Formula & Space group & Case & Theory & Remark & Result \\
\hline
Nb$_{2}$Ta$_{3}$HfN$_{6}$ & P3m1 & - & PW91 & - & N(E) within ~0.4 eV of E$_{F}$ 0.389 states/eV per atom \\
V$_{3}$MoSe$_{8}$ & C2/m & - & r2SCAN meta-GGA & - & N(E) within ~0.4 eV of E$_{F}$ 0.410 states/eV per atom; near-E$_{F}$ spin polarization 63.87 %; largest local magnetic moment (spin contribution) 1.743 μB \\
PbSi5C5Sn & Cm & - & DFT (PBE) & doubtful & N(E) within ~0.4 eV of E$_{F}$ 0.230 states/eV per atom \\
NiCdO4 & Imma & at 9 GPa & DFT-LDA & - & N(E) within ~0.4 eV of E$_{F}$ 0.235 states/eV per atom \\
V$_{2}$Sn$_{3}$S$_{2}$Se$_{8}$ & P3m1 & - & vdW-DF-cx & - & N(E) within ~0.4 eV of E$_{F}$ 0.418 states/eV per atom; near-E$_{F}$ spin polarization 72.30 %; largest local magnetic moment (spin contribution) 1.446 μB \\
Pb$_{2}$Si$_{6}$C$_{7}$Ge & P3m1 & - & DFT-LDA & - & N(E) within ~0.4 eV of E$_{F}$ 0.124 states/eV per atom \\
InNaO & P4/mmm & - & DFT (PBEsol) & - & N(E) within ~0.4 eV of E$_{F}$ 0.243 states/eV per atom \\
Nb2W2S5TeSe2 & Pm & +3.38% shear strain between [010] and [100] & DFT (PBE) & - & N(E) within ~0.4 eV of E$_{F}$ 0.338 states/eV per atom \\
Pd$_{10}$YNa & P6/mmm & -0.8% uniaxial strain along [0001] & DFT (PBEsol) & - & N(E) within ~0.4 eV of E$_{F}$ 0.819 states/eV per atom; strain energy E$_{s}$ 0.651 meV/atom; uniaxial normal stress (compression negative) -1.640 GPa \\
Fe2CoNi9 & Cmmm & - & DFT-LDA & - & N(E) within ~0.4 eV of E$_{F}$ 1.151 states/eV per atom; near-E$_{F}$ spin polarization -61.86 %; largest local magnetic moment (spin contribution) 2.714 μB \\
Pd6GeSi5 & Pmm2 & on the lattice of Ni6GeSi5 & DFT (PBEsol) & - & N(E) within ~0.4 eV of E$_{F}$ 0.207 states/eV per atom \\
ZrSi$_{5}$C$_{3}$Ge$_{3}$ & Pm & at 8 GPa & SCAN & - & N(E) within ~0.4 eV of E$_{F}$ 0.258 states/eV per atom \\
Al$_{4}$Co$_{2}$RhRu & Pmm2 & +1.5% uniaxial strain along [001], other dimensions held & DFT (PBEsol) & - & N(E) within ~0.4 eV of E$_{F}$ 0.410 states/eV per atom; strain energy E$_{s}$ 2.951 meV/atom; uniaxial normal stress (compression negative) 5.339 GPa \\
Hf$_{3}$WO$_{8}$ & C2/m & on the lattice of WTi3O8 & AM05+U & - & N(E) within ~0.4 eV of E$_{F}$ 0.427 states/eV per atom \\
Ta3NbS7Se & P3m1 & - & r2SCAN meta-GGA & doubtful & N(E) within ~0.4 eV of E$_{F}$ 0.628 states/eV per atom \\
GeGaSb$_{3}$Te$_{7}$ & P3m1 & - & TPSS & - & N(E) within ~0.4 eV of E$_{F}$ 0.263 states/eV per atom \\
pyrite iridium oxide & - & - & DFT (PBEsol) & - & N(E) within ~0.4 eV of E$_{F}$ 0.612 states/eV per atom; G$_{H}$ 153.6 GPa; Young's modulus (Voigt–Reuss–Hill average) 398.4 GPa; E − E$_{rutile}$ 74.36 meV/atom; Poisson's ratio (Voigt–Reuss–Hill average) 0.297; v$_{L}$ (polycrystal) 6.412 km s⁻¹ \\
Ge$_{3}$Sb$_{2}$Se$_{3}$Te$_{3}$ & C2/m & - & DFT-LDA & - & N(E) within ~0.4 eV of E$_{F}$ 0.290 states/eV per atom \\
Ga$_{4}$K$_{4}$SSe$_{7}$ & P3m1 & at 2 GPa & AM05 & - & N(E) within ~0.4 eV of E$_{F}$ 0.823 states/eV per atom \\
TaWC2 & C2/m & +1.5% shear strain between [001] and [010] & r2SCAN meta-GGA & - & N(E) within ~0.4 eV of E$_{F}$ 0.367 states/eV per atom; strain energy E$_{s}$ 0.478 meV/atom; shearing stress 1.658 GPa \\
PtIrNa$_{8}$O$_{8}$ & P4/m & +2.4% uniaxial strain along [110] & DFT (PBEsol) & doubtful: a missing or small moment may come from starting with too little spin, or none & N(E) within ~0.4 eV of E$_{F}$ 0.772 states/eV per atom \\
TiCrCN & Cm & +2.4% uniaxial strain along [010] & LAK & - & N(E) within ~0.4 eV of E$_{F}$ 0.094 states/eV per atom; largest local magnetic moment (spin contribution) 2.595 μB; strain energy E$_{s}$ 8.317 meV/atom; uniaxial normal stress (compression negative) 11.20 GPa \\
Al$_{8}$Cu$_{4}$La & I4/mmm & - & rev-vdW-DF2 & - & N(E) within ~0.4 eV of E$_{F}$ 0.287 states/eV per atom \\
Nb$_{3}$TaO$_{8}$ & Cmmm & -1% biaxial strain in the (001) plane & DFT (PBEsol) & - & N(E) within ~0.4 eV of E$_{F}$ 0.488 states/eV per atom; mean biaxial stress (tension positive) -3.236 GPa \\